Calculated properties

## α-quartz SiO$_2$ (P3$_2$21), Vac$_{\mathrm{O}}$ center, charge +1, spin 1/2, about C1 symmetry, nucleus: O with 2 Si at 1.61 Å, 4.2 Å from the atom with the most spin, mean of 2 alike
r2SCAN on HSE06 geometries results
remark: this charge is never the stable one; in a test radical the isotropic part was over 25% off the all-electron value
¹⁷O isotropic hyperfine coupling constant: -4.02 MHz
¹⁷O dipolar hyperfine coupling T (A∥ = a$_{iso}$ + 2T): -0.38 MHz

## V_O in a-InGaZnO$_4$ (cooling rate 3 K/ps)
r2SCAN meta-GGA results
remark: a learned potential made the glass; not checked against measurements; the RPA puts such levels lower in energy; some of its traps are shallow in r2SCAN, and may ionise in a larger cell
standard deviation over samples of the +2/0 occupancy level, each charge at its most stable site: 0.18 eV

## reaction MoH2Cp2* → MoHCp2* + H* on Mo(110) precovered with 11.4 H per nm², simulation cell of 1.75 nm² in the surface plane
harmonic transition-state theory on rev-vdW-DF2 results
remark: this method missed its lab check on clean surfaces' barriers; may be too fast, as any rise to the separated fragments isn't counted
log10(reaction probability per collision from the gas) at 300 °C, site blocking by the layer ignored: 0.0

## bare m-HfO$_2$($\bar{1}$11) surface, C atom (bonded to 2 H, C and S) of intact adsorbed EtSH, adsorption density 0.76 nm⁻²
r2SCAN on r2SCAN+rVV10 geometries results
remark: at best metastable, as a reacted form is lower
atoms-in-molecules (AIM) charge on C in the ground state: 0.01 e
QTAIM charge of C in the presence of the core hole, including the hole's charge: -1.04 e
gain in QTAIM electron population of the adsorbate due to the core hole (exaggerates the charge transfer): 0.17